AlEt3 adsorbed on bare Pt(111), adsorbed as the whole molecule, 0.94 per square nanometre by rev-vdW-DF2 (remark: the same calculation in r2SCAN+rVV10 missed its lab check; counts from the monomer, though the vapour can be largely dimers; at best metastable, as a reacted form is lower in r2SCAN+rVV10) => adsorbate binding energy E_b (more negative = stronger binding) -1.32 eV
SiMe3(NMe2) adsorbed on bare rutile TiO2(110), adsorbed as the whole molecule, 0.87 per square nanometre by r²SCAN+rVV10 (remark: not checked against measurements; depends on the slab's thickness) => adsorbate binding energy E_b (more negative = stronger binding) -1.17 eV
AlCl3 on α-cristobalite SiO2(101) with 4.9 Si-H/nm², adsorbed as the whole molecule, 0.61 per square nanometre by RPBE-D3//r²SCAN+rVV10 (remark: not checked against measurements; counts from the monomer, though the vapour can be largely dimers) => adsorbate binding energy E_b (more negative = stronger binding) -0.79 eV
acetylacetone in its enol form on bare Ti(0001), adsorbed as the whole molecule, 0.84 per square nanometre by r²SCAN+rVV10 (remark: this method missed its lab check; the slab's magnetism is unchecked; the slab's magnetism is probably much exaggerated; at best metastable, as a reacted form is lower in r2SCAN+rVV10) => adsorbate binding energy E_b (more negative = stronger binding) -4.35 eV
GeH4 adsorbed on bare TiN(100), coverage 0.86 per nm², intact by vdW-DF2 (remark: the same calculation in r2SCAN+rVV10 missed its lab check; the program warned about an electronic state) => adsorbate binding energy E_b (more negative = stronger binding) -0.30 eV
N2O adsorbed on hydroxylated bixbyite Y2O3(111), with 3.1 bridging OH per nm², coverage 0.52 per nm², intact by rev-vdW-DF2//r²SCAN+rVV10 (remark: not checked against measurements) => adsorbate binding energy E_b (more negative = stronger binding) -0.27 eV
SiH3N(CH3)2/Cu(100) (clean surface), adsorbed as the whole molecule, 0.99 per square nanometre by r²SCAN+rVV10 (remark: this method missed its lab check) => adsorbate binding energy E_b (more negative = stronger binding) -1.50 eV
CoCp(CO)2 adsorbed on amorphous Si3N4 with 4.3 NH2 and 4.3 NH per nm², adsorbed as the whole molecule, 0.86 per square nanometre by rev-vdW-DF2//r²SCAN+rVV10 (remark: not checked against measurements; one small patch, and a learned potential made the glass; the surface is metastable, as it has a lower form) => adsorbate binding energy E_b (more negative = stronger binding) -0.62 eV
atomic Cl adsorbed on chlorinated monoclinic HfO2(-111), with 2.3 terminal Cl and 6.9 bridging Cl per nm², coverage 0.76 per nm² by ωB97M-V//r²SCAN+rVV10 (remark: not checked against measurements) => adsorbate binding energy E_b (more negative = stronger binding) -0.32 eV, ΔE_ads relative to ½ Cl2(g) 0.93 eV
SiMe3(NMe2) adsorbed on 4H-SiC(0001), with one H on each top Si atom, adsorbed as the whole molecule, 1.02 per square nanometre by RPBE-D3//r²SCAN+rVV10 (remark: not checked against measurements) => adsorbate binding energy E_b (more negative = stronger binding) -0.45 eV
SnCl4 on bare NiSi(010), Miller indices referred to the Pnma cell with b as the short axis, adsorbed as the whole molecule, 0.89 per square nanometre by r²SCAN+rVV10 (remark: not checked against measurements; partly dissociated, with a bond stretched by over 18%; the thin slab distorts; the surface is metastable, as it has a lower form; at best metastable, as a reacted form is lower in r2SCAN+rVV10) => adsorbate binding energy E_b (more negative = stronger binding) -3.70 eV
WCl5 on mono-Cl-terminated Si(100)-(2×1), both dimer atoms carrying one Cl each, adsorbed as the whole molecule, 0.85 per square nanometre by ωB97M-V//r²SCAN+rVV10 (remark: not checked against measurements) => adsorbate binding energy E_b (more negative = stronger binding) -0.46 eV
AlCl3 adsorbate on a fluorinated m-ZrO2(-111) slab, 18.0 F atoms/nm², adsorbed as the whole molecule, 0.75 per square nanometre by RPA@PBEsol//r²SCAN+rVV10 (remark: not checked against measurements; counts from the monomer, though the vapour can be largely dimers; the surface is metastable, as it has a lower form; a bond of the surface opens) => adsorbate binding energy E_b (more negative = stronger binding) -1.25 eV
single Cl atom on AlN(0001) whose outermost Al atoms carry OH (75%) and H2O (25%), adsorbate surface density 1.00 × 10¹⁸ m⁻² by ωB97M-V//r²SCAN+rVV10 (remark: not checked against measurements; the slab has an unscreened polarization field; the surface is metastable, as it has a lower form; a bond of the surface opens) => adsorbate binding energy E_b (more negative = stronger binding) -0.44 eV, ΔE_ads relative to ½ Cl2(g) 0.81 eV
NH3 on hydroxylated α-Al2O3 (1-102) with 4.1 on-top OH and 4.1 bridging OH groups per nm², adsorbed as the whole molecule, 0.82 per square nanometre by rev-vdW-DF2//r²SCAN+rVV10 (remark: not checked against measurements) => adsorbate binding energy E_b (more negative = stronger binding) -1.79 eV
adsorbed cyclo[C(CH2CH3)CH2CH2CH2CH] on the Ru/Si-terminated CsCl-type RuSi(110) surface by rev-vdW-DF2 (remark: this method missed its lab check) => adsorption energy ΔE_ads (exothermic negative) -0.93 eV, formation energy w.r.t. CH4(g) + H2(g) 4.95 eV